DFT results

| Compound | Case | Theory | Remark | Result |
|---|---|---|---|---|
| indium gallium oxide (amorphous, 3 In per 1 Ga) | In atom (bonded to 5 O; to 6 O without the defect; 2.56 Å from the defect) at an O vacancy (charge +2; the missing O was bonded to 3 In and 1 Ga; nearest metals In at 1.9 Å, In at 2.2 Å, Ga at 2.4 Å, In at 2.6 Å and In at 3.3 Å) | HSE06 on r2SCAN geometries | such values missed their lab check, which had only other elements; a learned potential made the glass; the sign means little, as η is near 1 | quadrupole coupling C_Q of ¹¹⁵In -178 MHz |
| indium gallium oxide (amorphous, 1 In per 1 Ga) | In atom (with a share of the trapped electrons; neighbours O at 2.09, 2.11 and 2.14 Å; nearest metal In at 2.76 Å; 1.99 Å from the defect) at an O vacancy with one H 3.4 Å away (charge -1; as H on metal; the missing O was bonded to 3 In and 1 Ga; the metals nearest to the vacant site are In at 1.5 Å, In at 2.0 Å, Ga at 2.2 Å, In at 3.3 Å and Ga at 3.6 Å) | HSE06 on r2SCAN geometries | such values missed their lab check, which had only other elements; a learned potential made the glass; metals trap two of the electrons, and in HSE06 such forms are almost never as stable as charge +1; the sign means little, as η is near 1 | quadrupole coupling C_Q of ¹¹⁵In 137 MHz; field-gradient asymmetry η 0.99 |
| amorphous phase of In-Ga-Zn-O with 2:1:2 cation stoichiometry | In atom (bonded to 6 O; 3.96 Å from the defect) at two interstitial H from a split H2 (charge 0; as one H on metal and a hydroxyl; the metals nearest to either H are Zn at 1.6 Å, In at 2.7 Å, In at 2.8 Å, Zn at 2.8 Å and In at 3.1 Å) | HSE06 on r2SCAN geometries | such values missed their lab check, which had only other elements; a learned potential made the glass | quadrupole coupling C_Q of ¹¹⁵In -177 MHz |
| indium zinc oxide (amorphous, 5 In per 1 Zn) | In atom (bonded to 6 O; 3.64 Å from the defect) (the higher in coupling of 2 such) at an O vacancy (charge 0; the missing O was bonded to 3 In; nearest metals In at 1.6 Å, In at 1.9 Å, In at 2.1 Å, In at 3.6 Å and In at 3.6 Å) | HSE06 on r2SCAN geometries | such values missed their lab check, which had only other elements; a learned potential made the glass | quadrupole coupling C_Q of ¹¹⁵In 185 MHz |
| indium zinc oxide (amorphous, 2 In per 1 Zn) | In atom (bonded to 5 O; to 6 O without the defect; 2.51 Å from the defect) at an O vacancy (charge +2; the missing O was bonded to 4 In and 1 Zn; nearest metals Zn at 2.3 Å, In at 2.4 Å, In at 2.4 Å, In at 2.5 Å and In at 2.8 Å) | LAK on r2SCAN geometries | such values missed their lab check, which had only other elements; a learned potential made the glass; includes a lasting rearrangement of the glass | quadrupole coupling C_Q of ¹¹⁵In -294 MHz |
| amorphous phase of In-Ga-Zn-O with 5:1:6 cation stoichiometry | In atom (bonded to 6 O at 2.08 to 2.38 Å), quenched sample no. 5, free of defects | r²SCAN | such values missed their lab check, which had only other elements; a learned potential made the glass | quadrupole coupling C_Q of ¹¹⁵In 173 MHz; field-gradient asymmetry η 0.86 |
| amorphous phase of In-Ga-Zn-O with 2:3:1 cation stoichiometry | In atom (bonded to 6 O at 2.10 to 2.25 Å), quenched sample no. 3, free of defects | r²SCAN | such values missed their lab check, which had only other elements; a learned potential made the glass | quadrupole coupling C_Q of ¹¹⁵In -143 MHz; field-gradient asymmetry η 0.36 |
| amorphous phase of In-Ga-Zn-O with 1:2:1 cation stoichiometry | In atom (bonded to 5 O; to 6 O without the defect; 3.41 Å from the defect) at an O vacancy holding one H (charge -1; as H on metal; the missing O was bonded to 1 In and 2 Ga; nearest metals Ga at 1.7 Å, Ga at 2.1 Å, Ga at 2.5 Å, In at 3.2 Å and In at 3.4 Å) | LAK on r2SCAN geometries | such values missed their lab check, which had only other elements; a learned potential made the glass; metals trap two of the electrons, and in HSE06 such forms are almost never as stable as charge +1; includes a lasting rearrangement of the glass | quadrupole coupling C_Q of ¹¹⁵In 250 MHz |
| indium zinc oxide (amorphous, 1 In per 1 Zn) | In atom (bonded to 5 O at 2.06 to 2.17 Å), quenched sample no. 5, free of defects | HSE06 on r2SCAN geometries | such values missed their lab check, which had only other elements; a learned potential made the glass | quadrupole coupling C_Q of ¹¹⁵In -77 MHz |
| amorphous In-Ga-Zn oxide (In:Ga:Zn = 3:2:1) | In atom (bonded to 6 O; 3.61 Å from the defect) at an O vacancy holding one H (charge -1; as H on metal; the missing O was bonded to 1 In, 1 Ga and 1 Zn; nearest metals In at 1.9 Å, Ga at 2.0 Å, Zn at 2.4 Å, In at 2.5 Å and Ga at 3.0 Å) | HSE06 on r2SCAN geometries | such values missed their lab check, which had only other elements; a learned potential made the glass; it may ionize in a larger cell; metals trap two of the electrons, and in HSE06 such forms are almost never as stable as charge +1; includes a lasting rearrangement of the glass | quadrupole coupling C_Q of ¹¹⁵In 167 MHz |
| amorphous phase of In-Ga-Zn-O with 1:3:6 cation stoichiometry | In atom (bonded to 5 O at 2.08 to 2.28 Å), quenched sample no. 8, free of defects | HSE06 on r2SCAN geometries | such values missed their lab check, which had only other elements; a learned potential made the glass | quadrupole coupling C_Q of ¹¹⁵In 106 MHz |
| amorphous phase of In-Ga-Zn-O with 5:1:3 cation stoichiometry | In atom (bonded to 6 O at 2.10 to 2.39 Å), quenched sample no. 6, free of defects | r²SCAN | such values missed their lab check, which had only other elements; a learned potential made the glass; the sign means little, as η is near 1 | quadrupole coupling C_Q of ¹¹⁵In -180 MHz; field-gradient asymmetry η 0.99 |
| indium gallium oxide (amorphous, 2 In per 1 Ga) | In atom (bonded to 6 O; 3.45 Å from the defect) at an O vacancy holding one H (charge +1; as H on metal; the missing O was bonded to 2 In and 1 Ga; nearest metals Ga at 1.9 Å, In at 2.1 Å, In at 2.7 Å, In at 3.3 Å and In at 3.5 Å) | HSE06 on r2SCAN geometries | such values missed their lab check, which had only other elements; a learned potential made the glass | quadrupole coupling C_Q of ¹¹⁵In -232 MHz |
| amorphous phase of In-Ga-Zn-O with 3:1:1 cation stoichiometry | In atom (bonded to 5 O and 1 H; to 6 O without the defect; 2.37 Å from the defect) at an O vacancy with one H 2.8 Å away (charge -1; as H on metal; the missing O was bonded to 3 In and 1 Ga; the metals nearest to the vacant site are Ga at 1.4 Å, In at 2.0 Å, In at 2.5 Å, In at 3.6 Å and Ga at 3.9 Å) | LAK on r2SCAN geometries | such values missed their lab check, which had only other elements; a learned potential made the glass; metals trap two of the electrons, and in HSE06 such forms are almost never as stable as charge +1 | quadrupole coupling C_Q of ¹¹⁵In -227 MHz |
| amorphous In2O3 | In atom (bonded to 4 O; 3.09 Å from the defect) at interstitial H (charge +1; as a hydroxyl; nearest metals In at 2.6 Å, In at 2.7 Å, In at 3.1 Å, In at 3.3 Å and In at 3.4 Å) | LAK on r2SCAN geometries | such values missed their lab check, which had only other elements; a learned potential made the glass; includes a lasting rearrangement of the glass | quadrupole coupling C_Q of ¹¹⁵In 250 MHz |
| indium zinc oxide (amorphous, 1 In per 2 Zn) | In atom (bonded to 5 O; 3.53 Å from the defect) at an O vacancy holding one H (charge +1; as H on metal; the missing O was bonded to 1 In and 3 Zn; nearest metals Zn at 1.9 Å, Zn at 2.0 Å, In at 2.3 Å, Zn at 2.6 Å and Zn at 3.4 Å) | r²SCAN | such values missed their lab check, which had only other elements; a learned potential made the glass | quadrupole coupling C_Q of ¹¹⁵In -104 MHz; field-gradient asymmetry η 0.39 |
| indium zinc oxide (amorphous, 1 In per 3 Zn) | In atom (bonded to 6 O at 2.09 to 2.37 Å), quenched sample no. 6, free of defects | HSE06 on r2SCAN geometries | such values missed their lab check, which had only other elements; a learned potential made the glass; the sign means little, as η is near 1 | quadrupole coupling C_Q of ¹¹⁵In 241 MHz |
| amorphous phase of In-Ga-Zn-O with 4:1:1 cation stoichiometry | In atom (bonded to 5 O; 3.03 Å from the defect) at interstitial H (charge +1; as a hydroxyl; nearest metals In at 2.6 Å, In at 2.7 Å, In at 2.7 Å, In at 3.0 Å and In at 3.1 Å) | LAK on r2SCAN geometries | such values missed their lab check, which had only other elements; a learned potential made the glass | quadrupole coupling C_Q of ¹¹⁵In 225 MHz |
| amorphous phase of In-Ga-Zn-O with 2:1:3 cation stoichiometry | In atom (bonded to 6 O; 2.86 Å from the defect) at interstitial H (charge -1; as a hydroxyl; nearest metals In at 2.3 Å, In at 2.5 Å, Zn at 2.5 Å, Zn at 2.6 Å and Zn at 2.7 Å) | r²SCAN | such values missed their lab check, which had only other elements; a learned potential made the glass; metals trap two of the electrons, and in HSE06 such forms are almost never as stable as charge +1 | quadrupole coupling C_Q of ¹¹⁵In 135 MHz; field-gradient asymmetry η 0.49 |
| amorphous phase of In-Ga-Zn-O with 10:1:1 cation stoichiometry | In atom (bonded to 6 O at 2.14 to 2.25 Å), quenched sample no. 5, free of defects | HSE06 on r2SCAN geometries | such values missed their lab check, which had only other elements; a learned potential made the glass | quadrupole coupling C_Q of ¹¹⁵In 77 MHz |
| indium gallium oxide (amorphous, 1 In per 2 Ga) | In atom (bonded to 5 O; 3.91 Å from the defect) at an O vacancy (charge +2; the missing O was bonded to 1 In and 2 Ga; nearest metals Ga at 1.8 Å, In at 2.1 Å, Ga at 2.6 Å, Ga at 3.2 Å and In at 3.3 Å) | HSE06 on r2SCAN geometries | such values missed their lab check, which had only other elements; a learned potential made the glass; includes a lasting rearrangement of the glass | quadrupole coupling C_Q of ¹¹⁵In -158 MHz |